Simulation summary

## Sn_n (n = 5) on O-precovered Ru(0001) (¼ ML O in hcp hollows, 2×2 periodicity), minimum-energy configuration found, non-reacted with the surface
DFT (PBEsol) results
remark: the same calculation in r2SCAN+rVV10 missed its lab check
energy released per atom when isolated adatoms aggregate into the cluster (positive if exothermic): 0.06 eV
detachment energy of one atom to an isolated adatom: 0.26 eV
splitting energy into 3-atom + 2-atom adsorbed clusters: -0.04 eV

## parallel bilayer WS2 on the sliding pathway with initial state AbA BcB and final state AbA CaC, biaxial strain ε = -4%, site order: bottom to top, uppercase = anion
r2SCAN+rVV10 results
remark: not checked against measurements
shear domain wall energy (Frenkel-Kontorova model): 1.022 eV/nm
γ_DW (tensile, Frenkel-Kontorova): 1.625 eV/nm
Frenkel–Kontorova width of a tensile-type domain wall: 8.42 nm

## In2O3 with an amorphous structure, In atom (bonded to 5 O; 3.64 Å from the defect) at an O vacancy (charge +2; the missing O was bonded to 3 In; nearest metals In at 2.5 Å, In at 2.7 Å, In at 2.8 Å, In at 2.9 Å and In at 3.6 Å)
DFT (r2SCAN) results
remark: such values missed their lab check, which had only other elements; a learned potential made the glass
indium-115 quadrupolar coupling C_Q: 183 MHz
quadrupolar asymmetry parameter η_Q: 0.69

## amorphous HfO2 film surface with an areal OH density of 6.7/nm², reaction O-H* + Hf(MeCp)2Me(OMe) → O-Hf(MeCp)2(OMe)* + CH4 (Hf(MeCp)2Me(OMe) = methoxo(methyl)bis(methylcyclopentadienyl)hafnium) at a full inhibitor layer of bis(dimethylamino)dimethylsilane (bound by SiMe2(NMe2)2 + H* → SiC4H12N* + C2H7N; 1.7 per nm²), slab cell with a surface area of 1.19 nm²
rev-vdW-DF2//r2SCAN+rVV10 results
remark: not checked against measurements; a surface atom is drawn up, over an unknown barrier; one patch of a glass that a learned potential made
reaction energy before product desorption, relative to the separated reactants: -0.82 eV

## gaseous TiOI2, name: diiodooxotitanium
ωB97X-D3(BJ) results
Hirshfeld partial charge on titanium: 0.58 e
Hirshfeld partial charge on oxygen: -0.33 e
charge on each iodine atom by Hirshfeld partitioning: -0.12 e

## amorphous oxide with a metal composition of In:Ga:Zn = 10:1:1, O atom (bonded to 3 In and 1 Zn; to 3 In without the defect; 2.49 Å from the defect) at an O vacancy holding one H (charge -1; as H on metal; the missing O was bonded to 3 In; nearest metals Ga at 1.6 Å, In at 2.1 Å, In at 2.1 Å, In at 2.2 Å and In at 3.9 Å)
DFT (r2SCAN) results
remark: not checked against measurements; a learned potential made the glass; it may ionize in a larger cell; metals trap two of the electrons, and in HSE06 such forms are almost never as stable as charge +1; without the cell's charged background, about 0.2 eV higher per unit of positive charge; with the core hole its sign may differ
initial-state ΔBE(O 1s) vs. the O mean in the defect-free film: 0.22 eV
O 1s binding energy shift in the initial-state approximation, relative to the same atom without the defect: 0.20 eV

## SnCl4 + SiHCl3 → Sn(SiCl3)Cl3 + HCl (silylation, gas phase)
transition-state theory with Eckart tunneling on r2SCAN-D4//ωB97X-D3(BJ) results
remark: not checked against measurements
log10 of the high-pressure-limit rate constant (cm³ molecule⁻¹ s⁻¹) at 100 °C: -41.0
log10 of the high-pressure-limit rate constant (cm³ molecule⁻¹ s⁻¹) at 200 °C: -35.5
log10 of the high-pressure-limit rate constant (cm³ molecule⁻¹ s⁻¹) at 300 °C: -31.8
log10 of the high-pressure-limit rate constant (cm³ molecule⁻¹ s⁻¹) at 400 °C: -29.2

## zinc blende gallium antimonide, H_Sb center, q = -2, H relaxed off-site to a vacancy–interstitial-like geometry, no electron–phonon scattering, defect density 1e20 cm⁻³, T = 300 K, relaxation time approximation
r2SCAN + T-matrix and Boltzmann transport results
remark: this method missed its lab check on dopants that give free carriers; the defect's scattering is probably a little low; rough, as an atom is too loosely held to be harmonic
frequency below which phonons contribute 50% of κ_L: 0.76 THz
MFP at the 50% point of the phonon thermal conductivity accumulation function: 230 nm

## orthorhombic Pca2_1 ZrO2 with Y and Ge on 6.25% and 3.12% of the cation sites and compensating V_O on 1.56% of the O sites, σ = 0, Zr29Y2GeO63 SQS (one configuration), homogeneous P reversal through Pbcm, O anions traversing the metal planes
r2SCAN+rVV10 results
mean anion displacement relative to the cations: 0.757 Å
average dynamical charge per anion along the switching path: -2.01 e

## BF3 on α-cristobalite SiO2 (101) with 4.9 CH3 groups bonded to Si per square nanometre, molecular adsorption, coverage 0.61 nm⁻²
rev-vdW-DF2//r2SCAN+rVV10 results
remark: not checked against measurements
adsorption energy, negative when adsorption is favourable: -0.16 eV

## gaseous AlF3(C2H4), name: (ethylene)trifluoroaluminium
binary-encounter-Bethe (BEB) theory on Hartree-Fock orbitals with an ωB97M-V threshold results
remark: not checked against measurements
maximum total ionisation cross section by electron impact: 9.17 Å²
electron energy E_max at peak ionization cross section: 100 eV

## H_i in a-In-Ga-Zn-O (In:Ga:Zn = 1:1:4), E_F at the CBM, referenced to ½H2
HISS results
remark: a learned potential made the glass; not checked against measurements; some of its traps are shallow in r2SCAN, and may ionise in a larger cell
formation energy standard deviation among defect sites, charge -1: 0.49 eV

## H-stacked MoSe2-on-WSe2 bilayer in AbA BaB registry, bottom-to-top site notation, anions capitalized, strained to a shared in-plane lattice, under an external field D/ε0 along the layer normal, positive from bottom to top, ions frozen
HSE06 on r2SCAN+rVV10 geometries results
remark: not checked against measurements
computed bandgap (applied E-field = -2 V/nm): 1.492 eV
computed bandgap (applied E-field = 0 V/nm): 1.694 eV
computed bandgap (applied E-field = 2 V/nm): 1.814 eV

## Mo (Im-3m), Si on Mo's site at the top of the slip by 1/2[1-11] on (110)
PBEsol on r2SCAN geometries results
remark: not checked against measurements
segregation energy at the site closest to the fault plane (negative = bound): -0.597 eV

## 5-layer WSe2 with AbA BcB AbA BcB AbA stacking, stacking sequence read from the bottom up, capital letters denote anions
DFT-LDA results
remark: not checked against measurements
average electrostatic potential at the atoms of layer 2 relative to those of layer 1 (layers numbered from the bottom): -49.6 mV
average electrostatic potential at the atoms of layer 3 relative to those of layer 2 (layers numbered from the bottom): 60.7 mV
average electrostatic potential at the atoms of layer 4 relative to those of layer 3 (layers numbered from the bottom): -60.7 mV
average electrostatic potential at the atoms of layer 5 relative to those of layer 4 (layers numbered from the bottom): 49.6 mV

## wurtzite AlN with 41.7% In on the cation sublattice, σ = 0, Al28In20N48 SQS (one configuration), homogeneous P reversal, wurtzite → h-BN-like → inverted wurtzite
HSE06 on r2SCAN+rVV10 geometries results
remark: not checked against measurements
ferroelectric switching energy barrier: 353.3 meV per formula unit